Calculated properties

formula  symmetry  case  method  remark  result
TiRh3  Pm-3m  (111) surface, 11.0 Å film  HSE06  -  WF 4.51 eV
Ba2PdSe  R-3m  -  GGA-PBEsol  -  volume 34.1 Å^3/atom
WSb2S  C2/m  (110) slab, 15.6 Å thick  GGA-PBEsol  -  N(E) within ~0.2 eV of EF 0.297 states/eV per atom
ZrCuAl2  C2/m  V_{Zr}× defect (20-fold site), 36-atom host supercell  GGA-PBEsol  -  N(E) within ~0.4 eV of EF 0.373 states/eV per atom
SnPtO4  P2/m  V_{Sn}× defect, 24-atom supercell, referenced to the pure elements  GGA-PBEsol  -  formation energy 7.98 eV
L12 Pt3Pb  Pm-3m  -  PET-OMat-S (machine-learned potential)  -  G_VRH 40.28 GPa; Hill-averaged Young's modulus 112.2 GPa; elastic tensor component C11 216.1 GPa; elastic tensor component C12 151.5 GPa; elastic tensor component C44 46.73 GPa; Voigt-Reuss-Hill Poisson ratio ν_VRH 0.392
BaS  R-3m  neutral S vacancy, under +0.8% of biaxial strain in the (111) plane, 32-atom cell  GGA-PBEsol  doubtful: the moment doesn't fit the electron count, so bands are partly filled on this k-mesh  total magnetization of the cell 0.750 μ_B; largest atomic spin magnetic moment 0.015 μ_B
ordered Cs0.5K0.5MgSb0.25As0.75  I4mm  -  PET-MAD-S 1.6 (machine-learned potential)  -  transverse sound velocity vt of the polycrystalline aggregate 2.064 km s⁻¹; θD from elastic constants 216.8 K
BeCdSSe  P3m1  -  r²SCAN  -  cell parameter a 3.830 angstrom; c-axis length 6.621 angstrom
orthorhombic cadmium orthostannate  -  Cl_{O} defect (5-fold site), 1 of 16 replaced  optPBE-vdW  -  calculated highest occupied to lowest unoccupied eigenvalue gap 0.000 eV
NaIn2BiI6  R3  Na_{In}× defect (site 1 of 2), 30-atom host supercell  DSH  -  calculated largest Eg near the Fermi energy 3.135 eV; calculated highest occupied to lowest unoccupied eigenvalue gap 3.135 eV
ScPtSn  -  thin (10-10)-oriented layer, approx. thickness 8 Å, Pd instead of the outermost Pt  GGA-PBEsol  -  N(E) within ~0.2 eV of EF 0.864 states/eV per atom